First-principles data

Compound	Case	Functional	E_vac − EF [eV]
Sb2ScY	(001) slab, about 8 Å thick ({110} on the underlying cubic axes)	rMS-RPBEl	3.80